First-principles data

Q: What does DFT-HSE06 give for a (0 1 0)-oriented CaHOAt surface [C2/m] (slab thickness = 10.4 Å)?
A: The ionization potential is 6.10 eV.

Task: estimate the HISS result for a (11-20) slab of SrTiF6 (strontium hexafluorotitanate) [R-3m] (slab thickness = 3.6 Å).
Answer: ionization potential 11.66 eV

Task: estimate the DFT-r2SCAN result for a (0 0 1) slab of HfS2 (hafnium disulfide) [Fd-3m] (slab thickness = 7.7 Å).
Answer: ionization potential 6.00 eV

Task: estimate the DFT-PBEsol result for a (0 1 0)-oriented MgCd5Te6 surface [Cm] (slab thickness = 6.9 Å).
Answer: ionization potential 5.41 eV